Simulation summary

| Crystal | Symmetry | System | Theory | Mean separation of the defect's boron atom from 3 neighbouring nitrogen atoms [Å] |
|---|---|---|---|---|
| β-trisilicon tetranitride | P6_3/m | pair made of a B substitutional on Si and a N vacancy (B_{Si}–V_{N}), charge state +2, Cs symmetry | PBEsol at r²SCAN's lattice | 1.485 |